crystal  system  functional  remark  mean optical permittivity
polar orthorhombic (Pca21) HfO₂ with Sr on 6.25% of the cation sites and compensating vacancies on 3.12% of the O sites, with the dopants filling adjacent cation planes in turn, normal to the polar phase's b axis  Hf₃₀Sr₂O₆₂ periodic cell, no epitaxial constraint, relaxed lattice  r²SCAN  not checked against measurements  4.59
vacancy-compensated La-doped Pca2₁ Hf₀.₅Zr₀.₅O₂, La on 18.8% of cation sites and vacancies on 4.69% of O sites  no applied stress, one SQS realization with cell contents Hf₁₃Zr₁₃La₆O₆₁  r2SCAN+rVV10  not checked against measurements; the polar phase is strongly distorted  4.77
monoclinic (P21/c) HfO2 with Bi on 6.25% of the cation sites and compensating vacancies on 1.56% of the O sites  stress-free, one quasi-random Hf30Bi2O63 cell  PBEsol  not checked against measurements  5.08
Pca2₁ ZrO₂ with Ba on 3.12% and Ta on 6.25% of the cation sites  no applied stress, one SQS realization with cell contents Zr₂₉Ta₂BaO₆₄  LDA  not checked against measurements  5.55
iron-doped tetragonal ZrO₂ (space group P42/nmc) with Fe on 18.8% of its cation sites and compensating vacancies on 4.69% of its O sites  no applied stress, one SQS realization with cell contents Zr₂₆Fe₆O₆₁  PBEsol  not checked against measurements; the tetragonal cell is distorted, and is tetragonal only on average  5.99
yttrium-doped tetragonal HfO₂ (space group P42/nmc) with Y on 6.25% of its cation sites and compensating vacancies on 1.56% of its O sites  lattice-matched to the polar phase's (111) plane under +1% biaxial strain, own minimum-energy orientation, cation disorder from a single Hf₃₀Y₂O₆₃ SQS  r2SCAN+rVV10  not checked against measurements; the tetragonal cell is distorted, and is tetragonal only on average  4.67
aluminum- and yttrium-doped Pca2_1 HfO₂ with the two dopants on 6.25% and 6.25% of the cation sites respectively and 3.12% of the O sites vacant for charge compensation  no applied stress, one SQS realization with cell contents Hf₂₈Al₂Y₂O₆₂  PBEsol  not checked against measurements; the polar phase is strongly distorted  4.95
m-phase ZrO₂ (P21/c) with a titanium content of 25% of all cations  no applied stress, one SQS realization with cell contents Zr₂₄Ti₈O₆₄  r²SCAN  not checked against measurements  5.24
lanthanum- and gallium-doped Pca2_1 Hf₀.₅Zr₀.₅O₂ with the two dopants on 6.25% and 6.25% of the cation sites respectively and 3.12% of the O sites vacant for charge compensation  no applied stress, one SQS realization with cell contents Hf₁₄Zr₁₄La₂Ga₂O₆₂  r²SCAN  not checked against measurements  4.79
strontium-doped tetragonal ZrO₂ (space group P42/nmc) with Sr on 6.25% of its cation sites and compensating vacancies on 3.12% of its O sites  no applied stress, one SQS realization with cell contents Zr₃₀Sr₂O₆₂  r2SCAN+rVV10  not checked against measurements  4.99
vacancy-compensated Tb-doped Pca2₁ ZrO₂, Tb on 6.25% of cation sites and vacancies on 1.56% of O sites  no applied stress, one SQS realization with cell contents Zr₃₀Tb₂O₆₃  PBEsol  not checked against measurements  5.42
beryllium-doped tetragonal Hf₀.₅Zr₀.₅O₂ (space group P42/nmc) with Be on 3.12% of its cation sites and compensating vacancies on 1.56% of its O sites  no applied stress, one SQS realization with cell contents Zr₁₆Hf₁₅BeO₆₃  r²SCAN  not checked against measurements; the tetragonal cell is distorted, and is tetragonal only on average; the cell is held, and may deform if free  4.81
vacancy-compensated Zn-doped Pca2₁ Hf₀.₅Zr₀.₅O₂, Zn on 3.12% of cation sites and vacancies on 1.56% of O sites  no applied stress, one SQS realization with cell contents Zr₁₆Hf₁₅ZnO₆₃  r2SCAN+rVV10  not checked against measurements  4.86
tetragonal P42/nmc Hf₀.₅Zr₀.₅O₂ with Ce substituting 3.12% of the cations  no applied stress, one SQS realization with cell contents Zr₁₆Hf₁₅CeO₆₄  r²SCAN  not checked against measurements  4.98
Gd/Nb co-doped tetragonal HfO₂ (P42/nmc) with 12.5% Gd and 12.5% Nb on the cation sites  no applied stress, one SQS realization with cell contents Hf₂₄Gd₄Nb₄O₆₄  r²SCAN  not checked against measurements; the tetragonal cell is distorted, and is tetragonal only on average  4.82
Pca2₁ Hf₀.₅Zr₀.₅O₂ with Lu on 12.5% and Nb on 12.5% of the cation sites  no applied stress, one SQS realization with cell contents Hf₁₂Zr₁₂Lu₄Nb₄O₆₄  r2SCAN+rVV10  not checked against measurements  5.03